PET-MAD-S 1.6 (machine-learned potential) run on Sn4Zn4SeSTe6 (P-1, No. 2) finished: ΔEf = -0.29 eV atom⁻¹
DFT-r2SCAN run on Zn2CdS3 (Cmc21) finished: ΔEf = -0.92 eV atom⁻¹
DFT-r2SCAN run on CrRh (Pm-3m, No. 221) finished: ΔEf = -0.04 eV atom⁻¹
r2SCAN+rVV10 run on μ-Nb6Ni7 finished: ΔEf = -0.21 eV atom⁻¹
vdW-DF2 run on Ba6Pt5O15 (R32, No. 155) finished: ΔEf = -1.89 eV atom⁻¹
BLYP run on MgZn3Te4 (P-43m, No. 215) (remark: doubtful: it includes the strain energy of another functional's geometry) finished: ΔEf = -0.64 eV atom⁻¹
DFT-PBEsol run on ZrMo2SiC4 (P3m1, No. 156) finished: ΔEf = 0.12 eV atom⁻¹
PET-MAD-S 1.6 (machine-learned potential) run on Ba3Zn2Ge2 (Immm, No. 71) finished: ΔEf = -0.56 eV atom⁻¹